First-principles data

* O$_{2}$ interstitial in melt-quenched amorphous InGaZnO$_{4}$ (quench rate: 270 K/ps), at a site next to a void, relaxing in charge state 0 to triplet O$_{2}$ with one O–In bond of 2.57 Å and the other O not bonded to any metal: HSE06 (relaxed in HSE06) (remark: a learned potential made the glass; not checked against measurements, and a related check on crystals missed; one site in one model) transition level below conduction band (0/-2) 0.56 eV, transition level below conduction band (0/-1) 0.80 eV, transition level below conduction band (-1/-2) 0.31 eV
* interstitial O in amorphous In-Ga-Zn oxide (In:Ga:Zn = 1:1:2), at a site where it rests at charge 0 as a peroxide ion, with O bonded to Ga at 1.96 Å, Zn at 2.06 Å, and O bonded to Ga at 1.88 Å, Zn at 1.93 Å: DFT-HSE06 (remark: a learned potential made the glass; not checked against measurements, and a related check on crystals missed; a single hole may be bound too weakly; one site in one model) transition level below conduction band (0/-1) 1.22 eV, transition level below conduction band (-1/-2) 1.58 eV, transition level above valence band (0/-1) 1.21 eV, transition level above valence band (-1/-2) 0.85 eV